With DFT-PBEsol, we obtain for Hf2Ge (space group I4/mcm) (+3% biaxial strain in the (100) plane, other dimensions held) a near-Fermi-level density of states (DOS, window half-width ≈ 0.2 eV) of 0.439 states/eV per atom, a strain energy E_s of 33.99 meV atom⁻¹ and a half-trace of the in-plane stress tensor (compression negative) of 9.085 GPa.
With DFT-PBE, we obtain for Fe2MnNi (space group P2/m) (with the lattice vectors of Fe2PtNi) a near-Fermi-level density of states (DOS, window half-width ≈ 0.2 eV) of 1.144 states/eV per atom, an avg. Fermi velocity v_F of 2.138 10⁵ m/s, a DOS spin polarization near E_F of -53.55 %, a largest local magnetic moment (spin contribution) of 3.242 μ_B, an unscreened plasma energy averaged over polarisation directions of 4.695 eV and a mean ρ_0 × λ over crystal directions of 9.930 10⁻¹⁶ Ω m².